Calculated properties

gas-phase ion-pair formation e⁻ + SiF2(NEt2) → SiF(NEt2)⁺ + F⁻ + e⁻ by PBE0-D3(BJ)//ωB97X-D3(BJ) (remark: not checked against measurements) -> thermochemical threshold at 0 K 9.72 eV
gas-phase dissociative electron attachment e⁻ + GeCl3(NEtMe) → GeCl3⁻ + NEtMe by ωB97M-V//ωB97X-D3(BJ) (remark: not checked against measurements) -> thermochemical threshold at 0 K -0.84 eV
electron-induced dipolar dissociation of gaseous AlCl3(OH2) into Cl⁻ and AlCl2(OH2)⁺ by B2GP-PLYP-D3(BJ)//ωB97X-D3(BJ) (remark: not checked against measurements) -> thermochemical threshold at 0 K 7.95 eV
the gas-phase dissociative ionization e⁻ + i-C4H10 → tBu⁺ + H + 2 e⁻, parent molecule: isobutane by CCSD(T)//ωB97X-D3(BJ) -> thermochemical threshold at 0 K 10.90 eV
gas-phase ion-pair formation e⁻ + Ir(MeCp)(CO) → Ir(CO)⁺ + MeCp⁻ + e⁻ by B2GP-PLYP-D3(BJ)//ωB97X-D3(BJ) (remark: not checked against measurements; a ground state's spin is unsure) -> thermochemical threshold at 0 K 10.38 eV
gas-phase dissociative ionization e⁻ + GaMe2I → GaMeI⁺ + CH3 + 2 e⁻ by CCSD(T)//ωB97X-D3(BJ) (remark: not checked against measurements) -> thermochemical threshold at 0 K 9.85 eV
gas-phase dissociative electron attachment e⁻ + InCl2(NEtMe) → InCl2⁻ + NEtMe by B2GP-PLYP-D3(BJ)//ωB97X-D3(BJ) (remark: not checked against measurements) -> thermochemical threshold at 0 K -0.93 eV
gas-phase dissociative ionization e⁻ + MoCl(NMe2) → MoCl + NMe2⁺ + 2 e⁻ by CCSD(T)//ωB97X-D3(BJ) (remark: not checked against measurements; a ground state's spin is unsure; the ion is taken intact, though it has a lower isomer) -> thermochemical threshold at 0 K 12.10 eV
gas-phase dissociative ionization e⁻ + MoCl3(NEtMe) → MoCl3⁺ + NEtMe + 2 e⁻ by PBE0-D3(BJ)//ωB97X-D3(BJ) (remark: not checked against measurements) -> thermochemical threshold at 0 K 11.81 eV
gas-phase dissociative attachment (e + GeF<sub>2</sub>(OH)<sub>2</sub> → OH⁻ + GeF<sub>2</sub>(OH)) by ωB97M-V//ωB97X-D3(BJ) (remark: not checked against measurements) -> thermochemical threshold at 0 K 2.67 eV
appearance of F⁺ from gaseous TiF<sub>4</sub>(NH<sub>3</sub>) under electron impact (co-products: TiF<sub>3</sub>(NH<sub>3</sub>) + 2 e⁻) by ωB97M-V//ωB97X-D3(BJ) (remark: not checked against measurements) -> thermochemical threshold at 0 K 22.73 eV
the gas-phase dissociative electron attachment e⁻ + HfEtCl2 → HfEtCl⁻ + Cl by PBE0-D3(BJ)//ωB97X-D3(BJ) (remark: not checked against measurements) -> thermochemical threshold at 0 K 4.49 eV